{"formula": "Ag₂BaP₂Sr", "sg": "P3̄m1, no. 164", "case": "negative charge carriers (e⁻)", "xc": "HSE06 + SOC", "thermoelectric power at room temperature and a carrier density of 1e+18 cm⁻³ [μV/K]": -628, "thermoelectric power at room temperature and a carrier density of 1e+19 cm⁻³ [μV/K]": -430, "thermoelectric power at room temperature and a carrier density of 1e+20 cm⁻³ [μV/K]": -232, "thermoelectric power at room temperature and a carrier density of 1e+21 cm⁻³ [μV/K]": -56}
{"formula": "BiO₆PdSb", "sg": "P3̄1c, no. 163", "case": "negative charge carriers (e⁻)", "xc": "HSE06 + SOC", "thermoelectric power at room temperature and a carrier density of 1e+18 cm⁻³ [μV/K]": -699, "thermoelectric power at room temperature and a carrier density of 1e+19 cm⁻³ [μV/K]": -501, "thermoelectric power at room temperature and a carrier density of 1e+20 cm⁻³ [μV/K]": -302, "thermoelectric power at room temperature and a carrier density of 1e+21 cm⁻³ [μV/K]": -104}
{"formula": "AlGaSb₂", "sg": "R3m, no. 160", "case": "hole-type charge carriers", "xc": "HSE06 + SOC", "thermoelectric power at room temperature and a carrier density of 1e+18 cm⁻³ [μV/K]": 408, "thermoelectric power at room temperature and a carrier density of 1e+19 cm⁻³ [μV/K]": 218, "thermoelectric power at room temperature and a carrier density of 1e+20 cm⁻³ [μV/K]": 76, "thermoelectric power at room temperature and a carrier density of 1e+21 cm⁻³ [μV/K]": 26}
{"formula": "N₂O₃Zr₃", "sg": "Cmcm, no. 63", "case": "negative charge carriers (e⁻)", "xc": "HSE06 + SOC", "thermoelectric power at room temperature and a carrier density of 1e+18 cm⁻³ [μV/K]": -557, "thermoelectric power at room temperature and a carrier density of 1e+19 cm⁻³ [μV/K]": -361, "thermoelectric power at room temperature and a carrier density of 1e+20 cm⁻³ [μV/K]": -180, "thermoelectric power at room temperature and a carrier density of 1e+21 cm⁻³ [μV/K]": -57}
{"formula": "InAsF6", "sg": "R-3", "case": "holes", "xc": "HSE06 + SOC", "remark": "The holes are so heavy that they may hop rather than move in bands, which the calculation assumes", "thermoelectric power at room temperature and a carrier density of 1e+18 cm⁻³ [μV/K]": 793, "thermoelectric power at room temperature and a carrier density of 1e+19 cm⁻³ [μV/K]": 594, "thermoelectric power at room temperature and a carrier density of 1e+20 cm⁻³ [μV/K]": 396, "thermoelectric power at room temperature and a carrier density of 1e+21 cm⁻³ [μV/K]": 198}
{"formula": "AgP₂S₆Y", "sg": "P3̄1c, no. 163", "case": "negative charge carriers (e⁻)", "xc": "HSE06 + SOC", "thermoelectric power at room temperature and a carrier density of 1e+18 cm⁻³ [μV/K]": -659, "thermoelectric power at room temperature and a carrier density of 1e+19 cm⁻³ [μV/K]": -461, "thermoelectric power at room temperature and a carrier density of 1e+20 cm⁻³ [μV/K]": -262, "thermoelectric power at room temperature and a carrier density of 1e+21 cm⁻³ [μV/K]": -73}
{"formula": "Al2S3", "sg": "I41/amd", "case": "electrons", "xc": "HSE06 + SOC", "thermoelectric power at room temperature and a carrier density of 1e+18 cm⁻³ [μV/K]": -391, "thermoelectric power at room temperature and a carrier density of 1e+19 cm⁻³ [μV/K]": -207, "thermoelectric power at room temperature and a carrier density of 1e+20 cm⁻³ [μV/K]": -96, "thermoelectric power at room temperature and a carrier density of 1e+21 cm⁻³ [μV/K]": -25}
{"formula": "Ag2HgSnTeSe3", "sg": "Cm", "case": "electrons", "xc": "r²SCAN + SOC", "remark": "The undoped crystal's own electrons and holes change the coefficient by 10 μV/K or more up to 10¹⁸ per cm³ at 300 K, up to 10¹⁹ at 600 K and up to 10¹⁹ at 900 K, and the second set's often at heavier doping and lower temperature too. Those values hang on the gap, and on giving electrons and holes the same relaxation time. r2SCAN can close a real gap. HSE06 gives these bands a gap of 0.23 eV", "thermoelectric power at room temperature and a carrier density of 1e+18 cm⁻³ [μV/K]": -60, "thermoelectric power at room temperature and a carrier density of 1e+19 cm⁻³ [μV/K]": -64, "thermoelectric power at room temperature and a carrier density of 1e+20 cm⁻³ [μV/K]": -42}
{"formula": "MgMo2O7", "sg": "P21", "case": "electrons", "xc": "r²SCAN + SOC", "remark": "The electrons are so heavy that they may hop rather than move in bands, which the calculation assumes", "thermoelectric power at room temperature and a carrier density of 1e+18 cm⁻³ [μV/K]": -711, "thermoelectric power at room temperature and a carrier density of 1e+19 cm⁻³ [μV/K]": -513, "thermoelectric power at room temperature and a carrier density of 1e+20 cm⁻³ [μV/K]": -316, "thermoelectric power at room temperature and a carrier density of 1e+21 cm⁻³ [μV/K]": -125}
{"formula": "magnesium selenide", "sg": "R3m, no. 160", "case": "hole-type charge carriers", "xc": "HSE06 + SOC", "thermoelectric power at room temperature and a carrier density of 1e+18 cm⁻³ [μV/K]": 577, "thermoelectric power at room temperature and a carrier density of 1e+19 cm⁻³ [μV/K]": 381, "thermoelectric power at room temperature and a carrier density of 1e+20 cm⁻³ [μV/K]": 199, "thermoelectric power at room temperature and a carrier density of 1e+21 cm⁻³ [μV/K]": 58}
{"formula": "BaGaH5", "sg": "P21", "case": "holes", "xc": "HSE06 + SOC", "thermoelectric power at room temperature and a carrier density of 1e+18 cm⁻³ [μV/K]": 484, "thermoelectric power at room temperature and a carrier density of 1e+19 cm⁻³ [μV/K]": 289, "thermoelectric power at room temperature and a carrier density of 1e+20 cm⁻³ [μV/K]": 117, "thermoelectric power at room temperature and a carrier density of 1e+21 cm⁻³ [μV/K]": 36}
{"formula": "Hg₂MgTe₃", "sg": "Cc, no. 9", "case": "hole-type charge carriers", "xc": "HSE06 + SOC", "thermoelectric power at room temperature and a carrier density of 1e+18 cm⁻³ [μV/K]": 464, "thermoelectric power at room temperature and a carrier density of 1e+19 cm⁻³ [μV/K]": 270, "thermoelectric power at room temperature and a carrier density of 1e+20 cm⁻³ [μV/K]": 106, "thermoelectric power at room temperature and a carrier density of 1e+21 cm⁻³ [μV/K]": 33}
{"formula": "Sr6SeS5", "sg": "C2/m", "case": "electrons", "xc": "r²SCAN + SOC", "thermoelectric power at room temperature and a carrier density of 1e+18 cm⁻³ [μV/K]": -496, "thermoelectric power at room temperature and a carrier density of 1e+19 cm⁻³ [μV/K]": -300, "thermoelectric power at room temperature and a carrier density of 1e+20 cm⁻³ [μV/K]": -125, "thermoelectric power at room temperature and a carrier density of 1e+21 cm⁻³ [μV/K]": -30}
{"formula": "GaAl3As4", "sg": "P-43m", "case": "holes", "xc": "HSE06 + SOC", "thermoelectric power at room temperature and a carrier density of 1e+18 cm⁻³ [μV/K]": 479, "thermoelectric power at room temperature and a carrier density of 1e+19 cm⁻³ [μV/K]": 285, "thermoelectric power at room temperature and a carrier density of 1e+20 cm⁻³ [μV/K]": 125, "thermoelectric power at room temperature and a carrier density of 1e+21 cm⁻³ [μV/K]": 45}
{"formula": "O₄SbTa", "sg": "Pnna, no. 52", "case": "negative charge carriers (e⁻)", "xc": "HSE06 + SOC", "thermoelectric power at room temperature and a carrier density of 1e+18 cm⁻³ [μV/K]": -632, "thermoelectric power at room temperature and a carrier density of 1e+19 cm⁻³ [μV/K]": -434, "thermoelectric power at room temperature and a carrier density of 1e+20 cm⁻³ [μV/K]": -246, "thermoelectric power at room temperature and a carrier density of 1e+21 cm⁻³ [μV/K]": -92}
{"formula": "claudetite (As2O3)", "sg": "P21/c", "case": "holes", "xc": "HSE06 + SOC", "thermoelectric power at room temperature and a carrier density of 1e+18 cm⁻³ [μV/K]": 664, "thermoelectric power at room temperature and a carrier density of 1e+19 cm⁻³ [μV/K]": 465, "thermoelectric power at room temperature and a carrier density of 1e+20 cm⁻³ [μV/K]": 270, "thermoelectric power at room temperature and a carrier density of 1e+21 cm⁻³ [μV/K]": 100}
{"formula": "CaGa₂Mg₂N₄", "sg": "Cm, no. 8", "case": "hole-type charge carriers", "xc": "r²SCAN + SOC", "thermoelectric power at room temperature and a carrier density of 1e+18 cm⁻³ [μV/K]": 739, "thermoelectric power at room temperature and a carrier density of 1e+19 cm⁻³ [μV/K]": 540, "thermoelectric power at room temperature and a carrier density of 1e+20 cm⁻³ [μV/K]": 344, "thermoelectric power at room temperature and a carrier density of 1e+21 cm⁻³ [μV/K]": 155}
{"formula": "diarsenic triselenide", "sg": "C2/m, no. 12", "case": "hole-type charge carriers", "xc": "r²SCAN + SOC", "remark": "The undoped crystal's own electrons and holes change the coefficient by 10 μV/K or more up to 10¹⁸ per cm³ at 600 K and up to 10¹⁹ at 900 K, and the second set's often at heavier doping and lower temperature too. Those values, of which some even have their sign reversed, hang on the gap, and on giving electrons and holes the same relaxation time. r2SCAN usually makes a gap too narrow. HSE06 gives these bands a gap of 1.03 eV", "thermoelectric power at room temperature and a carrier density of 1e+18 cm⁻³ [μV/K]": 614, "thermoelectric power at room temperature and a carrier density of 1e+19 cm⁻³ [μV/K]": 417, "thermoelectric power at room temperature and a carrier density of 1e+20 cm⁻³ [μV/K]": 227, "thermoelectric power at room temperature and a carrier density of 1e+21 cm⁻³ [μV/K]": 66}
{"formula": "Ba₂Bi₂O₂S₃", "sg": "C2/m, no. 12", "case": "hole-type charge carriers", "xc": "r²SCAN + SOC", "thermoelectric power at room temperature and a carrier density of 1e+18 cm⁻³ [μV/K]": 497, "thermoelectric power at room temperature and a carrier density of 1e+19 cm⁻³ [μV/K]": 305, "thermoelectric power at room temperature and a carrier density of 1e+20 cm⁻³ [μV/K]": 150, "thermoelectric power at room temperature and a carrier density of 1e+21 cm⁻³ [μV/K]": 51}
{"formula": "PdSnSe4", "sg": "C2/m", "case": "holes", "xc": "HSE06 + SOC", "thermoelectric power at room temperature and a carrier density of 1e+18 cm⁻³ [μV/K]": 352, "thermoelectric power at room temperature and a carrier density of 1e+19 cm⁻³ [μV/K]": 172, "thermoelectric power at room temperature and a carrier density of 1e+20 cm⁻³ [μV/K]": 51}
{"formula": "Tl2SiS3", "sg": "P-1", "case": "electrons", "xc": "HSE06 + SOC", "thermoelectric power at room temperature and a carrier density of 1e+18 cm⁻³ [μV/K]": -591, "thermoelectric power at room temperature and a carrier density of 1e+19 cm⁻³ [μV/K]": -393, "thermoelectric power at room temperature and a carrier density of 1e+20 cm⁻³ [μV/K]": -202, "thermoelectric power at room temperature and a carrier density of 1e+21 cm⁻³ [μV/K]": -52}
{"formula": "La₃O₈PbV", "sg": "Cmcm, no. 63", "case": "hole-type charge carriers", "xc": "r²SCAN + SOC", "thermoelectric power at room temperature and a carrier density of 1e+18 cm⁻³ [μV/K]": 727, "thermoelectric power at room temperature and a carrier density of 1e+19 cm⁻³ [μV/K]": 529, "thermoelectric power at room temperature and a carrier density of 1e+20 cm⁻³ [μV/K]": 330, "thermoelectric power at room temperature and a carrier density of 1e+21 cm⁻³ [μV/K]": 133}
{"formula": "LuTa3O9", "sg": "P21/m", "case": "electrons", "xc": "HSE06 + SOC", "thermoelectric power at room temperature and a carrier density of 1e+18 cm⁻³ [μV/K]": -586, "thermoelectric power at room temperature and a carrier density of 1e+19 cm⁻³ [μV/K]": -390, "thermoelectric power at room temperature and a carrier density of 1e+20 cm⁻³ [μV/K]": -208, "thermoelectric power at room temperature and a carrier density of 1e+21 cm⁻³ [μV/K]": -68}
{"formula": "strontium monofluorophosphate", "sg": "P2₁/c, no. 14", "case": "negative charge carriers (e⁻)", "xc": "r²SCAN + SOC", "thermoelectric power at room temperature and a carrier density of 1e+18 cm⁻³ [μV/K]": -402, "thermoelectric power at room temperature and a carrier density of 1e+19 cm⁻³ [μV/K]": -211, "thermoelectric power at room temperature and a carrier density of 1e+20 cm⁻³ [μV/K]": -67}